C12H14ClN3 [P-1] was studied in r2SCAN+rVV10, where its formation energy relative to the convex hull equals 255 meV/atom, its cohesive energy equals 4.72 eV per atom and its mass density equals 1.41 g/cm^3.